Calculated properties

Within SCAN+rVV10, NbVO$_5$ (space group P2$_1$/m, #11) (remark: doubtful: the cell isn't fully relaxed) is found to have a hole conductivity effective mass (directional harmonic mean) of 2.233 m₀ and a mixing energy relative to V$_2$O$_5$ and Nb$_2$O$_5$ in the P21/m structure of 33.17 meV atom⁻¹.

Within vdW-DF3-opt2, CsSrInI$_6$ (space group P312, #149) (remark: doubtful: it relaxed to a cell whose proportions differ from the given one's by over 8%) is found to have a hole conductivity effective mass (directional harmonic mean) of 5.084 m₀.

Within DFT-r2SCAN, Cd5ZnSe3Te3 (space group P3m1) is found to have a hole conductivity effective mass (directional harmonic mean) of 0.279 m₀.

Pb2Zn2Se3Te (space group Pm) was studied in mBJ, where its hole conductivity effective mass (directional harmonic mean) equals 0.799 m₀.

Within DFT-r2SCAN, SrLaAsS (space group R3m, #160) is found to have a hole conductivity effective mass (directional harmonic mean) of 0.628 m₀.

KInP$_2$S$_6$ (space group Imm2, #44) was studied in DFT (LDA), where its hole conductivity effective mass (directional harmonic mean) equals 0.658 m₀ and its mixing energy relative to InPS$_3$ and KPS$_3$ in the Immm structure equals -1.779 meV atom⁻¹.

Within DFT-r2SCAN, Cs4H4S2TeSe (space group Cm) (remark: doubtful) is found to have a hole conductivity effective mass (directional harmonic mean) of 1.095 m₀.

Within DFT-r2SCAN, MgZnSn2Se3Te (space group Cm) is found to have a hole conductivity effective mass (directional harmonic mean) of 0.285 m₀, a modulus of rigidity (Hill average) of 14.53 GPa, a VRH Young's modulus of 37.26 GPa, a highest phonon frequency at q = 0 for the cell used in the calculation of 248.8 cm-1, a Voigt-Reuss-Hill Poisson ratio ν$_{VRH}$ of 0.282 and a polycrystalline longitudinal sound velocity of 3.060 km/s.

W$_2$SnS$_3$Se$_3$ (space group Cm, #8) was studied in SCAN+rVV10, where its hole conductivity effective mass (directional harmonic mean) equals 0.817 m₀.

Within DFT-PBEsol, HgZn$_5$S$_6$ (space group P3m1, #156) is found to have a hole conductivity effective mass (directional harmonic mean) of 0.492 m₀, a modulus of rigidity (Hill average) of 29.78 GPa, a VRH Young's modulus of 78.82 GPa, an elastic stiffness constant C$_{11}$ of 113.0 GPa and an elastic stiffness constant C$_{12}$ of 56.11 GPa.

Cs2PdTe2 (space group Immm) was studied in DFT-PBEsol, where its hole conductivity effective mass (directional harmonic mean) equals 0.624 m₀.

Within mBJ, ScAlN$_2$ (space group R3m, #160) (remark: doubtful) is found to have a hole conductivity effective mass (directional harmonic mean) of 3.382 m₀.